Calculated properties

A pair made of silicon-site aluminum and silicon-site boron in beta-Si₃N₄ (charge -1, spin 1/2, about Cs symmetry, nucleus: N with 1 B at 1.59 Å and 2 Si at 1.73 Å, 2.58 Å from the atom with the most spin, mean of 2 alike) was studied in DFT-HSE06, where its isotropic ¹⁴N hyperfine coupling a equals 4.91 MHz, its axial ¹⁴N hyperfine coupling b (A∥ = a + 2b) equals 1.76 MHz, its quadrupole coupling eQVzz/h of ¹⁴N equals -2.58 MHz, its field-gradient asymmetry η equals 0.38, its net spin on the atom (in its Voronoi cell) equals 0.028 electrons and its net s spin on the atom (in its PAW sphere) equals 0.002 electrons. Within PBEsol on HSE06 geometries, a pair made of aluminum-site germanium and an aluminum-site vacancy in AlN (charge +1, spin 3/2, about Cs symmetry, nucleus: N with 1 Ge at 1.81 Å and 2 Al at 1.85 Å, 3.41 Å from the atom with the most spin) is found to have an isotropic ¹⁴N hyperfine coupling a of 6.77 MHz, an axial ¹⁴N hyperfine coupling b (A∥ = a + 2b) of 4.29 MHz, a quadrupole coupling eQVzz/h of ¹⁴N of 1.55 MHz and a net spin on the atom (in its Voronoi cell) of 0.282 electrons.